DFT results

Formula	Symmetry	Functional	Remark	Formation energy [eV/atom]
In3Te2S2	C2/m	r2SCAN	-	-0.52
AgAl3Si2Y3	P-62m	LDA	-	-0.68
CaTiPt2Ga	I-4m2	LDA	-	-0.87
CuGeP2	I-42d	MS0	-	-0.01
HfLa2O5	C2/c	r2SCAN	-	-3.75
InOPb3	Pm-3m	r2SCAN	-	-0.32
CO2	C2	LDA	doubtful: it includes the strain energy of another functional's geometry	-1.20
MgYZn2Pb	I-4m2	PBEsol	-	-0.25
ordered Mg1.5Zn0.5GeO4	R-3m	HSE06	-	-2.26
MnCd3O4	Pmmm	LDA	not the ground state; doubtful: it includes the strain energy of another functional's geometry	-1.21
Sr2GeSiN4	I-4	LDA+SOC	doubtful: it includes the strain energy of another functional's geometry	-1.17
IrO6RuSr	P312	r2SCAN	doubtful	-1.53